First-principles data

r²SCAN+rVV10 run on free-standing rutile (P42/mnm) GeO2(101) slab with 6 cation layers, p(2×1), both faces with 2 O replaced by 2 F apiece, per 46 Å² cell (remark: not checked against measurements) finished: average bond distance of surface fluorine coordinated by 1 cation = 1.71 angstrom, avg. Bader charge of surface F (1-fold cation-coordinated) = -0.68 e, mean bond distance from surface F to its 2 nearest-neighbor cations = 1.92 angstrom, mean Bader charge qB of μ_2-F at the surface = -0.74 e, mean bond distance from surface O to its 2 nearest-neighbor cations = 1.78 angstrom, mean Bader charge qB of μ_2-O at the surface = -1.19 e
r²SCAN+rVV10 run on free-standing (211) slab of antipolar orthorhombic (Pbca) Hf0.5Zr0.5O2 with 5 cation layers, Miller indices referred to a 10.0 × 5.2 × 5.1 Å cell, alternating Hf and Zr planes, 3 HF adsorbed per 90 Å² cell on each surface (remark: not checked against measurements; sensitive to the arrangement of H) finished: mean bond length of F bound to 1 cation (at the face with the higher vacuum level) = 1.99 Å, mean Bader charge of F bound to 1 cation (at the face with the higher vacuum level) = -0.74 e, mean M–(μ_3-O) bond distance on the face with the higher vacuum energy level = 2.14 angstrom, average Bader charge of 3-fold cation-coordinated oxygen at the higher-vacuum-level surface = -1.32 e, mean M–(μ_4-O) bond distance on the face with the higher vacuum energy level = 2.17 angstrom, average Bader charge of 4-fold cation-coordinated oxygen at the higher-vacuum-level surface = -1.34 e